1. monoclinic zirconia (space group P2_1/c), Cd_Zr defect, charge -1, spin 1/2, about C1 symmetry, nucleus: Zr with 7 O at 1.99 to 2.32 Å, 4.71 Å from the atom with the most spin: HSE06 hybrid DFT (remark: this charge is never the stable one) ⁹¹Zr quadrupole coupling constant C_Q -18.8 MHz, EFG asymmetry parameter η 0.84, site spin magnetisation (Voronoi-cell integration) 0.002 electrons, spin-up minus spin-down s occupation in the atom's PAW sphere 0.001 electrons, local p-channel spin population (PAW-sphere projection) 0.001 electrons, d-projected spin magnetization within the atom's PAW sphere 0.001 electrons